Calculated properties

Formula, Space group, System, Theory, Density of states within about 0.4 eV of the Fermi level [states/eV per atom]
Pd7Sn, "Fm-3m, no. 225", "Sn-site Pb, 1 in 4", r²SCAN, 1.086
Ti12AgZn3, "P4/mmm, no. 123", "Zn-site Ga (site 1 of 2), 1 in 6", PBEsol, 1.262
Nb4SiC2, "Cmcm, no. 63", "neutral Nb vacancy (4-fold site), 42-atom cell", PBEsol, 0.396
CuGa2Te4, "I-42m, no. 121", -, HSE06, 0.375